Q: What does HSE06 give for CdHg3Sn4Se4 [P3m1]?
A: The excess enthalpy over a mechanical mixture of P3m1 HgSnSe and P3m1 CdSnSe is 7.634 meV per atom.